| Formula | Theory | Remark | Harmonic-oscillator adsorption free energy at 10 Pa, 200 °C [eV] | Harmonic-oscillator adsorption free energy at 10 Pa, 300 °C [eV] | Harmonic-oscillator adsorption free energy at 10 Pa, 400 °C [eV] |
|---|---|---|---|---|---|
| Al(CH3)F2 adsorbed on Al-terminated Ni2Al3(10-11) | RPBE//rev-vdW-DF2 | the same calculation in rev-vdW-DF2 missed its lab check on binding energies | -0.42 | -0.16 | 0.11 |
| atomic Cl adsorbed on Al/Cu-terminated η2-CuAl(001) (axes b < c < a) | rev-vdW-DF2 | this method missed its lab check on binding energies | -3.10 | -2.90 | -2.71 |
| HI on the mixed silicon/titanium-terminated Ti₅Si₃ (0001) surface | RPBE//rev-vdW-DF2 | the same calculation in rev-vdW-DF2 missed its lab check on binding energies; the program warned about an electronic state; some starts fell apart, so it may be short-lived | 0.84 | 1.07 | 1.29 |
| SiI3CH3 adsorbed on Si/Ti-terminated C54-TiSi2(131) (axes a < b < c) | RPBE//rev-vdW-DF2 | the same calculation in rev-vdW-DF2 missed its lab check on binding energies; an adsorbate has partly split; some starts fell apart, so it may be short-lived | 0.38 | 0.63 | 0.89 |